Calculated properties

Task: estimate the r2SCAN meta-GGA result for orthorhombic ZnPd3Y3 (space group Cmcm).
Answer: volume 21.4 Å³ per atom

Q: What does r2SCAN+rVV10 give for C15H16O5 (space group P-1)?
A: The volume is 8.8 Å³ per atom.